Simulation summary

compound	symmetry	case	method	remark	result
TeO3	-	N at the O position in a sheet, 1 of 24 replaced	r²SCAN	-	electron affinity 6.9 eV
BiAg3Rb2CsSb	R3m	-	HSE06	-	Debye temperature from elastic constants 123.2 K
Ag2BiO3	Pnn2	Br substituting for O (site 1 of 3), 1 in 12	LDA	-	net μ_spin per cell 0.988 μ_B; maximum spin magnetic moment on a single atom 0.142 μ_B
Sn3Pb3SSe5	P3m1	neutral Sn on the Se site (site 2 of 5), simulation box of 36 atoms	r²SCAN	-	mean outward relaxation of the nearest neighbours around the defect -0.003 Å; maximum atomic displacement in the host lattice 0.070 Å
La-Zn compound La8Zn	I4/mmm	(110)-oriented surface, 22.6 Å thick	vdW-DF	-	electron work function 2.0 eV
Co-Cu-Al compound CoCuAl	F-43m	Zn at the Cu position, 1 of 8 replaced	LDA	doubtful	net μ_spin per cell 0.000 μ_B
tantalum aluminum boride (Ta4AlB10)	P6/mmm	-	PBEsol	-	B0 273 GPa
potassium aluminum fluoride (K2AlF6)	-	slab cut parallel to the (10-10) plane, film thickness ~10 Å, plane indexed on the ordered lattice, Cs replacing the outermost K atoms	TM	-	electron work function 6.5 eV